Calculated properties

When the reactant complex of the gas-phase abstraction TaH3Cp2 + Cl → TaH2Cp2 + HCl (spin multiplicity 2) is calculated with ωB97X-D3(BJ), the r(Ta–H) of the scissile bond is 1.75 Å, the Mayer bond order (MBO) of the Ta–H bond cleaved during the reaction is 0.89, the separation of the chlorine and hydrogen atoms between which the reaction forms a bond is 5.14 Å and the Cl-H Mayer bond order (bond formed by the reaction) is 0.00. When the transition state of the gas-phase protolysis TaH3Cp2 + HCOOH → TaH2(HCOO)Cp2 + H2 (singlet reaction channel) is calculated with ωB97X-D3(BJ), the Ta-H distance (breaking bond) is 1.91 Å, the Mayer bond order (MBO) of the Ta–H bond being broken is 0.41, the H-O distance (breaking bond) is 1.49 Å, the Mayer bond order (MBO) of the H–O bond being broken is 0.23, the r_Ta–O (forming bond) is 2.54 Å and the MBO(Ta···O) for the bond being formed is 0.36. When the gas-phase protolysis TaH3Cp2 + CH3SH → TaH2(CH3S)Cp2 + H2 is calculated with ωB97X-D3(BJ), the length of the first reactant's tantalum–hydrogen bond undergoing reaction is 1.77 Å, the Mayer's bond order for the reacting tantalum-hydrogen bond in the first-listed reactant is 0.92, the net charge on the Ta atom in reactant 1 by Hirshfeld partitioning is 0.25 e, the second reactant's reacting H–S bond length is 1.34 Å and the second-reactant Mayer bond order for the H–S bond that undergoes reaction is 0.98. When the reactant complex of the gas-phase insertion TaH3Cp2 + SiH2 → TaH2(SiH3)Cp2 (in the singlet electronic state) is calculated with ωB97X-D3(BJ), the r(Ta–H) of the scissile bond is 1.86 Å, the Mayer bond order (MBO) of the Ta–H bond cleaved during the reaction is 0.50, the separation of the tantalum and silicon atoms between which the reaction forms a bond is 3.25 Å, the Ta-Si Mayer bond order (bond formed by the reaction) is 0.43, the separation of the silicon and hydrogen atoms between which the reaction forms a bond is 1.67 Å and the Si-H Mayer bond order (bond formed by the reaction) is 0.40.